When Cu1 Pt2 Rh1 (space group No. 166) is calculated with r²SCAN, the lightness (L*) is 88, the CIELAB a* is 0.00, the CIELAB b* (+ yellow, − blue) is 2 and the metric chroma C*ab is 2.

We ran r²SCAN on Ir2 Si1 Zn1 (space group No. 63) and found that its lightness (L*) is 75, its CIELAB a* is 1, its CIELAB b* (+ yellow, − blue) is 1 and its metric chroma C*ab is 1.

We ran r²SCAN on Li1 Ru2 Sc3 (space group No. 123) and found that its lightness (L*) is 73, its CIELAB a* is 4, its CIELAB b* (+ yellow, − blue) is 4 and its metric chroma C*ab is 6.

When Hf2 Ru1 Si2 (space group No. 12) is calculated with r²SCAN, the lightness (L*) is 75, the CIELAB a* is 0.00, the CIELAB b* (+ yellow, − blue) is 1 and the metric chroma C*ab is 1.

We ran r²SCAN on CaIr4B4 (space group P42/nmc) and found that its lightness (L*) is 77, its CIELAB a* is 2, its CIELAB b* (+ yellow, − blue) is -1 and its metric chroma C*ab is 2.

When Au2 Pt1 Zn1 (space group No. 123) is calculated with r²SCAN, the lightness (L*) is 83, the CIELAB a* is -4, the CIELAB b* (+ yellow, − blue) is 3 and the metric chroma C*ab is 5.

We ran r²SCAN on Mg1 Pd6 Zr1 (space group No. 123) and found that its lightness (L*) is 83, its CIELAB a* is -3, its CIELAB b* (+ yellow, − blue) is 3 and its metric chroma C*ab is 4.

When CaPt6B3 (space group Cm) is calculated with r²SCAN, the lightness (L*) is 80, the CIELAB a* is 2, the CIELAB b* (+ yellow, − blue) is 4 and the metric chroma C*ab is 4.

We ran r²SCAN on Ag6 Ca1 Y2 (space group No. 191) and found that its lightness (L*) is 87, its CIELAB a* is 0.00, its CIELAB b* (+ yellow, − blue) is 8 and its metric chroma C*ab is 8.

When Ba1 Pd3 Sn2 (space group No. 183) is calculated with r²SCAN, the lightness (L*) is 74, the CIELAB a* is 0.00, the CIELAB b* (+ yellow, − blue) is 1 and the metric chroma C*ab is 1.

When C1 Sc1 (space group No. 62) is calculated with r²SCAN, the lightness (L*) is 60, the CIELAB a* is 0.00, the CIELAB b* (+ yellow, − blue) is 1 and the metric chroma C*ab is 1.

When C1 N3 Ti4 (space group No. 13) is calculated with r²SCAN, the lightness (L*) is 60, the CIELAB a* is 33, the CIELAB b* (+ yellow, − blue) is 6 and the metric chroma C*ab is 33.

When CaLaPd4Ge2 (space group P-6m2) is calculated with r²SCAN, the lightness (L*) is 68, the CIELAB a* is 7, the CIELAB b* (+ yellow, − blue) is 4 and the metric chroma C*ab is 8.

When In1 Rh1 Sn1 (space group No. 216) is calculated with r²SCAN, the lightness (L*) is 71, the CIELAB a* is 2, the CIELAB b* (+ yellow, − blue) is -6 and the metric chroma C*ab is 6.

When Rh1 Te4 Y5 (space group No. 139) is calculated with r2SCAN+rVV10, the lightness (L*) is 57, the CIELAB a* is -1, the CIELAB b* (+ yellow, − blue) is -12 and the metric chroma C*ab is 12.

When Zr3CBi (space group Cmmm) is calculated with r²SCAN, the lightness (L*) is 73, the CIELAB a* is 0.00, the CIELAB b* (+ yellow, − blue) is 6 and the metric chroma C*ab is 6.